First-principles data

## c-BN, point defect Fe_{i}, 1 × 10²⁰ cm⁻³ defects in the +1 charge state, 1 unpaired electron each, excluding scattering by free carriers
r²SCAN + T-matrix and Boltzmann transport results
remark: this method missed its lab check on dopants that give free carriers; the defect's scattering is probably a little low; leaves out scattering by the defect's spin or reorientation; rough, as an atom is too loosely held to be harmonic
avg. phonon-defect scattering rate (ΔIFC only, f = 3 THz): 700 ns⁻¹
avg. phonon-defect scattering rate (ΔIFC only, f = 4 THz): 69 ns⁻¹
avg. phonon-defect scattering rate (ΔIFC only, f = 6 THz): 380 ns⁻¹
avg. phonon-defect scattering rate (ΔIFC only, f = 8 THz): 360 ns⁻¹
avg. phonon-defect scattering rate (ΔIFC only, f = 12 THz): 280 ns⁻¹
avg. phonon-defect scattering rate (ΔIFC only, f = 16 THz): 180 ns⁻¹

## α-cristobalite SiO2(101) with 4.9 single silanols per nm², band of the O-H stretch of OH bonded to Si (one mode per cell) at the reacting site before the step O-MoOCl3* + NH3 → O-MoOCl2(NH2)* + HCl (earlier: MoOCl4 binds at O-H and loses Cl as HCl), 1.6 nm² cell
PBEsol results
remark: such values missed their lab check in r2SCAN+rVV10
harmonic normal-mode frequency: 3702 1/cm

## monoclinic Ga2O3, Fe_{Ga}-Mg_{Ga} associate, charge -1, spin 5/2, on the Ga site with 6 O at a mean 2.00 Å and the Ga site with 6 O at a mean 2.00 Å, about C1 symmetry, nucleus: O with 3 Ga at 1.85 to 2.09 Å and 1 Fe at 2.07 Å, 2.07 Å from the atom with the most spin
HSE06 results
¹⁷O principal hyperfine coupling constant (smallest in magnitude): -6.86 MHz
¹⁷O A-tensor eigenvalue of intermediate magnitude: -7.07 MHz
largest-magnitude principal value of the ¹⁷O hyperfine tensor: -15.7 MHz
core correction A_1c to the ¹⁷O Fermi-contact hyperfine coupling: 2.15 MHz

## amorphous oxide with a metal composition of In:Ga:Zn = 1:3:6, O atom (bonded to 1 Ga and 2 Zn; 3.11 Å from the defect) at an O vacancy holding two H (charge +2; as one H on metal and a hydroxyl; the missing O was bonded to 1 Ga and 3 Zn; nearest metals Ga at 1.6 Å, Zn at 2.1 Å, Zn at 2.1 Å, Zn at 2.6 Å and In at 3.4 Å)
r2SCAN results
remark: not checked against measurements; a learned potential made the glass; without the cell's charged background, about 0.2 eV higher per unit of positive charge; with the core hole its sign may differ
O 1s binding energy shift without final-state effects, relative to the O average in the defect-free film: -0.14 eV
O 1s binding energy shift without final-state effects, relative to the same atom in the absence of the defect: 0.08 eV

## AlN, Sc_{Al}-Va_{N} associate, charge -2, spin 1/2, about C1 symmetry, nucleus: Al with 3 N at 1.93 to 1.96 Å, 2.77 Å from the atom with the most spin
HSE06 results
²⁷Al quadrupolar coupling constant: -9.29 MHz
quadrupolar asymmetry parameter η_Q: 0.35
Voronoi spin population of the atom: 0.061 electrons
PAW-sphere s spin population of the atom: -0.002 electrons
l = 1 component of the spin population in the atom's PAW sphere: 0.004 electrons
d-orbital spin population in the atom's PAW sphere: 0.006 electrons

## the aqueous oxidation of the Ge-Si bond of GeH(SiH3)(OH)-SiH3 (a cluster model of SiGe) by H2O2 with F⁻, 3 further explicit waters, etchant at 1 mol/L, its parts already together, multistep oxidation
ωB97M-V/SMD//B3LYP-D4 results
remark: this method missed its lab check; ωB97M-V's barriers for Ge and SiGe are far above those from measured etch rates
gas-phase electronic contribution to the activation free energy at 25 °C: 2.5 kJ mol⁻¹
ΔΔG‡_solv (continuum model, 25 °C): 38.2 kJ mol⁻¹
contribution of the zero-point energy change to the free energy of activation at 25 °C: -1.4 kJ mol⁻¹
thermal enthalpy term ΔH‡_therm of the Gibbs energy of activation at 25 °C: 1.6 kJ mol⁻¹
−TΔS contribution to ΔG‡ at 25 °C: 49.3 kJ mol⁻¹

## the reaction Cu(hfac)(cod)* → Cu(cyclo[CH2CH2CHCHCH2CHCHCH])(hfac)* + H* on Al-terminated θ-CuAl2(001) precovered with 21.9 Cu per nm², 1.83 nm² cell, cod: 1,5-cyclooctadiene, hfac: hexafluoroacetylacetonate
optB88-vdW//rev-vdW-DF2 results
remark: the same calculation in rev-vdW-DF2 missed its lab check on clean surfaces' barriers; the surface itself rearranges; the layer rearranges into a lower form than its reference; an adsorbed state may be short-lived; it may split as it lands; the barrier may be far too high, as the path may not begin at the reactant's lowest pose; counts from the reactant's rearranged layer; the top may be too high, as its layer is in a higher form than the reactant's; the layer is metastable
energy barrier for the surface reaction from the adsorbed initial state: 1.22 eV

## the reaction N2H4* → 2 NH2* on Pt(111)
harmonic transition-state theory on r²SCAN+rVV10//rev-vdW-DF2 results
remark: the same calculation in rev-vdW-DF2 missed its lab check on barriers; only an estimate, as no saddle converged
log10 of the forward rate constant in s⁻¹ at 200 °C: 6.6
log10 of the forward rate constant in s⁻¹ at 300 °C: 7.6
log10 of the forward rate constant in s⁻¹ at 400 °C: 8.3
log₁₀(k_−1/s⁻¹), reverse step, per site with θ = 1 for each reacting adsorbate, T = 300 °C: 0.4
log10 of the reactive sticking coefficient at 300 °C: 0.0

## Si(110) covered with hydrogen except at the reacting site, band of the Si-H stretch of SiH bonded to three Si (2 modes per cell) beside the reacting site before the step Ga(CH3)3(g) → Ga(CH3)2* + CH3* (at two bonded surface atoms (bare Si and bare Si)), lateral cell size 1.3 nm²
PBEsol results
remark: not checked against measurements
infrared band strength per cell for out-of-plane polarisation: 12 km/mol

## amorphous In-Ga-Zn oxide (In:Ga:Zn = 5:1:3), In atom (bonded to 5 O; 3.38 Å from the defect) at interstitial H (charge -1; as H on metal; nearest metals Zn at 1.7 Å, In at 1.9 Å, In at 2.7 Å, In at 3.3 Å and Ga at 3.3 Å)
LAK on r²SCAN geometries results
remark: such values missed their lab check, which had only other elements; a learned potential made the glass; usually not the lowest form at this charge
¹¹⁵In NMR quadrupolar coupling parameter C_Q: -255 MHz

## ligand-exchange pathway from IrCl(CO)3 + SiH2Cl2 to IrH(CO)3 + SiHCl3 in the gas phase
ωB97M-V//ωB97X-D3(BJ) results
remark: not checked against measurements
enthalpy of the singlet transition state for step 1 of 2 relative to the separated reactants at 298 K: 15.1 kJ mol⁻¹

## threefold-coordinated Ge with two O and one Ge neighbours and an unpaired dangling bond, near the GeO2/Ge(001) interface (model 2), 1.1 Å into the amorphous GeO2 from interface 1, total charge 0, reaction: Ge-H + H2O → Ge-OH + H2
HISS + transition-state theory with a kT/h prefactor results
remark: one path at one site in one model; an end point may not be fully relaxed; more than one step, with one saddle converged; not checked against measurements
log10 of the ZPE-corrected forward rate constant in s⁻¹ at 125 °C: -4.5
log10 of the ZPE-corrected forward rate constant in s⁻¹ at 400 °C: 2.9